Computed values

| Formula | System | Functional | Remark | Result |
|---|---|---|---|---|
| amorphous gallium-zinc oxide (1:1 Ga:Zn) | 36 Zn atoms, pristine, quenched model 5 | r2SCAN with semicore states | such values missed their lab check; a learned potential made the glass | average magnitude of the ⁶⁷Zn quadrupole coupling constant C_Q over all Zn atoms 24.5 MHz; site-averaged magnitude of the ⁶⁷Zn NMR quadrupolar coupling C_Q (3 sites with 3 O in the first coordination shell) 49.6 MHz; site-averaged magnitude of the ⁶⁷Zn NMR quadrupolar coupling C_Q (26 sites with 4 O in the first coordination shell) 22.0 MHz; site-averaged magnitude of the ⁶⁷Zn NMR quadrupolar coupling C_Q (6 sites with 5 O in the first coordination shell) 22.0 MHz |
| amorphous In-Zn oxide (In:Zn = 5:1) | 12 Zn atoms, defect-free, quenched sample 6 | r2SCAN with semicore states | such values missed their lab check; a learned potential made the glass | average magnitude of the ⁶⁷Zn quadrupole coupling constant C_Q over all Zn atoms 22.0 MHz; site-averaged magnitude of the ⁶⁷Zn NMR quadrupolar coupling C_Q (10 sites with 4 O in the first coordination shell) 22.8 MHz |
| non-crystalline In–Ga–Zn oxide with [In]:[Ga]:[Zn] = 3:2:1 | pristine | LAK on r2SCAN geometries | such values missed their lab check; a learned potential made the glass | highest average absolute ⁶⁷Zn quadrupole coupling constant C_Q of 8 quenched models 22.1 MHz; 1σ of the mean absolute ⁶⁷Zn C_Q over 8 quenched samples 0.6 MHz; gallium-71 mean absolute C_Q (average of 8 quenched samples) 16.2 MHz; gallium-71 mean absolute C_Q (min of 8 quenched samples) 14.5 MHz; mean size of the quadrupole coupling C_Q of ⁷¹Ga, highest of 8 quenched samples 18.0 MHz; 1σ of the mean absolute ⁷¹Ga C_Q over 8 quenched samples 1.2 MHz |